First-principles data

When tetragonal BaCuSn(100) surface (P4/nmm, #129) (slab thickness = 4.7 Å) is calculated with DFT-r2SCAN, the mean distance to the nearest neighbour is 2.790 Å, the distance between the film's outermost nuclei is 2.670 Å and the shortest distance between two atoms is 2.592 Å. When the (100) surface of CuGe2As3 (Imm2) (5.9 Å film) is calculated with DFT-r2SCAN, the mean distance to the nearest neighbour is 2.387 Å, the distance between the film's outermost nuclei is 4.678 Å and the shortest distance between two atoms is 2.329 Å. We ran DFT-r2SCAN on rhombohedral Au₃Sb₂(11-20) surface (R-3m, #166) (slab thickness = 7.9 Å) and found that its mean distance to the nearest neighbour is 2.747 Å, its distance between the film's outermost nuclei is 5.881 Å and its shortest distance between two atoms is 2.722 Å. When the (100) surface of Mg2ZnS2Se (Cmc21) (11.9 Å film) is calculated with DFT-HSE06, the mean distance to the nearest neighbour is 2.385 Å, the distance between the film's outermost nuclei is 10.18 Å and the shortest distance between two atoms is 2.313 Å. When monoclinic Sr₂ZnPBi(010) surface (P2₁/m, #11) (slab thickness = 8.9 Å) is calculated with DFT-HSE06, the mean distance to the nearest neighbour is 2.598 Å, the distance between the film's outermost nuclei is 7.020 Å and the shortest distance between two atoms is 2.176 Å. We ran DFT-r2SCAN on the (010) surface of AuAg3 (C2/m) (8.6 Å film) and found that its mean distance to the nearest neighbour is 2.822 Å, its distance between the film's outermost nuclei is 7.105 Å and its shortest distance between two atoms is 2.808 Å. We ran DFT-r2SCAN on rhombohedral MgHg₃S₃Se(11-20) surface (R3m, #160) (slab thickness = 4.2 Å) and found that its mean distance to the nearest neighbour is 2.452 Å, its distance between the film's outermost nuclei is 2.827 Å and its shortest distance between two atoms is 2.369 Å. When the (101) surface of Ga6Sn (P4/nbm) (9.4 Å film) is calculated with DFT-r2SCAN, the mean distance to the nearest neighbour is 2.667 Å, the distance between the film's outermost nuclei is 8.157 Å and the shortest distance between two atoms is 2.566 Å. When rhombohedral Ca₄Zn₂Al(10-11) surface (R-3m, #166) (slab thickness = 8.7 Å) is calculated with DFT-r2SCAN, the mean distance to the nearest neighbour is 2.943 Å, the distance between the film's outermost nuclei is 7.553 Å and the shortest distance between two atoms is 2.449 Å. When the (11-20) surface of Co3Cu2Al2 (R3m) (5.2 Å film) is calculated with DFT-r2SCAN, the mean distance to the nearest neighbour is 2.383 Å, the distance between the film's outermost nuclei is 4.437 Å and the shortest distance between two atoms is 2.269 Å. When orthorhombic VWGeSi₃(010) surface (Amm2, #38) (slab thickness = 6.8 Å) is calculated with DFT-PBEsol, the mean distance to the nearest neighbour is 2.525 Å, the distance between the film's outermost nuclei is 4.971 Å and the shortest distance between two atoms is 2.469 Å. When orthorhombic Ti₆VRh₅(010) surface (Cmmm, #65) (slab thickness = 12.9 Å) is calculated with DFT-r2SCAN, the mean distance to the nearest neighbour is 2.593 Å, the distance between the film's outermost nuclei is 10.89 Å and the shortest distance between two atoms is 2.519 Å.